Simulation summary

r2SCAN predicts that Ag2Au2SnPbO4 (space group C2) has an average distance between Pb and its 4 nearest neighbours of 2.375 angstrom and an average distance between Sn and its 4 nearest neighbours of 2.215 angstrom.

HSE06 predicts that BaPbSe₃ (space group C2/m) has an average distance between Pb and its 4 nearest neighbours of 3.003 angstrom.